{"formula": "amorphous In-Ga-Zn-O (In:Ga:Zn = 1:3:2)", "case": "In atom (bonded to 5 O; to 6 O without the defect; 2.23 Å from the defect) at an O vacancy (charge +2; the missing O was bonded to 1 In, 1 Ga and 1 Zn; nearest metals In at 2.2 Å, Ga at 2.5 Å, Zn at 2.7 Å, Zn at 3.0 Å and Ga at 3.8 Å)", "xc": "HSE06 on r²SCAN geometries", "remark": "such values missed their lab check, which had only other elements; a learned potential made the glass; includes a lasting rearrangement of the glass", "¹¹⁵In NQCC (C_Q) [MHz]": -397}
{"formula": "Ge", "case": "As–N complex (As_Ge–N_Ge), at the measured lattice, charge 0, atom: As with 3 Ge at 2.45 to 2.46 Å and 1 N at 3.14 Å, part of the defect", "xc": "r²SCAN", "net Bader charge on As in the ground state [e]": -0.34}
{"formula": "1,3-butadiene adsorbed on α-cristobalite SiO2(101) with 4.9 single silanols per nm²", "case": "coverage 0.61 per nm², intact", "xc": "r²SCAN+rVV10", "remark": "this method missed its lab check", "adsorption energy, defined as E(adsorbate/surface) − E(surface) − E(free adsorbate) [eV]": -0.48}
{"formula": "perovskite SrTiO3 with 4 Ba for Sr in 8 formula units", "case": "one quasi-random cell, (001) film clamped to the lattice of SrVO3, space group P42mc, pseudocubic axes a ≤ b", "xc": "r²SCAN+rVV10", "remark": "not checked against measurements; for one orientation of the dopants; omits the quantum motion that keeps real SrTiO3 non-polar; includes local shifts around the defects", "avg. Ti polar shift ∥ a [Å]": 0.000, "average b-axis polar displacement of titanium atoms [Å]": 0.000, "average Ti polar off-centering along c [Å]": 0.254}
{"formula": "amorphous ternary oxide containing indium and zinc in a mole ratio of 1 to 3", "case": "O atom (bonded to 2 In and 2 Zn; 3.42 Å from the defect) at an O vacancy (charge +2; the missing O was bonded to 2 In and 1 Zn; nearest metals In at 2.3 Å, Zn at 2.3 Å, In at 2.7 Å, Zn at 2.8 Å and Zn at 2.9 Å)", "xc": "HSE06 on r²SCAN geometries", "remark": "such values missed their lab check; a learned potential made the glass", "¹⁷O QCC (C_Q) [MHz]": 3.63}
{"formula": "monoclinic HfO₂", "sg": "P2₁/c", "case": "Li interstitial migration, path: the lowest for long-range travel within one plane, charge +1", "xc": "r²SCAN", "remark": "not checked against measurements", "lowest principal value of the migration dipole tensor, P_saddle − ⟨P_ground⟩ with the ground state averaged over its orientations (positive when it dilates the lattice) [eV]": -5.3, "intermediate principal value of the saddle-point elastic dipole tensor relative to the orientation-averaged ground state (positive = expansive) [eV]": 7.7, "maximum eigenvalue of the elastic dipole difference P_saddle − ⟨Pgs⟩, with ⟨ ⟩ the average over orientations (positive = expansive) [eV]": 10.2}
{"formula": "Σ67 (337)[1-10] symmetric tilt grain boundary in fluorite CoSi2", "xc": "RPBE", "remark": "not checked against measurements; may include another fault beside the boundary; a lower structure may exist; may depend on the cell's size", "work of separation per unit area [J/m^2]": 2.52}
{"formula": "ZrO₂ in the tetragonal P42/nmc structure with Ba replacing 3.12% of the cations, charge-balanced by vacancies on 1.56% of the O sites", "case": "clamped to the polar phase's (111) plane at 0% biaxial strain, in its own lowest orientation, one quasi-random Zr31BaO63 cell", "xc": "r²SCAN+rVV10", "effective coordination of Ba atoms": 7.4, "mean Ba bond length [Å]": 2.584, "effective coordination of Zr atoms": 6.5, "mean Zr bond length [Å]": 2.149, "effective coordination of O atoms": 3.3, "mean O bond length [Å]": 2.152}